First-principles data

formula & system & method & remark & result \\
\hline
interstitial O in non-crystalline Ga-Zn oxide of metal ratio Ga:Zn = 2:1 & at a site where it rests at charge 0 as a peroxide ion, with O bonded to Ga at 1.90 Å, and O bonded to Zn at 2.05 Å, Zn at 2.08 Å, Ga at 2.19 Å & DFT-HSE06 & a learned potential made the glass; not checked against measurements, and a related check on crystals missed; a single hole may be bound too weakly; one site in one model; includes a lasting rearrangement of the glass & defect correlation energy U_eff -0.54 eV \\
interstitial O in non-crystalline In-Ga oxide of metal ratio In:Ga = 1:1 & site whose relaxed q = 0 state is a peroxy group, bonds in Å: first O to Ga 1.90, In 2.18 and In 2.53, second O to In 2.13 and 2.43 & HISS & a learned potential made the glass; not checked against measurements, and a related check on crystals missed; a single hole may be bound too weakly; one site in one model; a lower form of another sort isn't counted & defect correlation energy U_eff -1.31 eV \\
V_Si near the Si4O5N2/Si(001) interface & depth 1.0 Å in Si (interface 1), 1 O + 3 Si coordination & DFT-r2SCAN & one site in one model; its rebonding leaves an atom further out short of a bond; the same calculation in HSE06 missed its lab check & effective Hubbard correlation energy U of the defect at charge +1 0.45 eV \\
an O vacancy near the interface of Hf0.5Zr0.5O2/SiO2 on Si(001) & 1.7 Å into the amorphous Hf0.5Zr0.5O2 from interface 2, the first interface of SiO2 with Hf0.5Zr0.5O2, at a site bonded to 3 Hf & DFT-HSE06 & one site in one model; not converged with the cell's size; a lower structure may be missing; this method missed its lab check & effective Hubbard correlation energy U of the defect at charge +1 -0.08 eV \\
H_i near the a-Y2O3/a-SiO2 interface & depth of 1.3 Å in amorphous SiO2 from interface 1, 1 O neighbor(s) in charge state +1, 1 Si neighbor(s) in charge state -1 & HISS & one site in one model; includes a wider rearrangement of the stack; not converged with the cell's size; the same calculation in HSE06 missed its lab check & effective Hubbard correlation energy U of the defect at charge 0 -4.76 eV \\
interstitial O near the Al2SiO5/GaN(0001) interface & 0.0 Å into the amorphous Al2SiO5 from interface 2, the N face, (000-1), of GaN against Al2SiO5, bonded to 1 Al + 3 Ga at charge +2, bonded to 1 Ga + 2 Si at charge -2 & DFT-r2SCAN & one site in one model; includes a wider rearrangement of the stack; the defect moves or rebonds away from this site; its depth differs with its charge; the same calculation in HSE06 missed its lab check & effective Hubbard correlation energy U of the defect at charge +1 -2.45 eV \\
O_i near the a-HfO2/a-Al2O3 interface & host: amorphous Al2O3, depth from interface 1: 1.9 Å, coordination at charge +2: 1 Al + 2 Hf, at charge -2: 2 Al + 1 Hf & TASK & one site in one model; the defect moves or rebonds away from this site; not converged with the cell's size; its depth differs with its charge; the same calculation in HSE06 missed its lab check & effective Hubbard correlation energy U of the defect at charge -1 -0.92 eV \\
V_As near the interface of coherently strained In0.5Ga0.5As on InP(001) & 6.6 Å into In0.5Ga0.5As from interface 1, local environment 2 Ga + 2 In & DFT-r2SCAN & one site in one model; the defect moves or rebonds away from this site; not converged with the cell's size; the same calculation in HSE06 missed its lab check & effective Hubbard correlation energy U of the defect at charge -2 -0.12 eV \\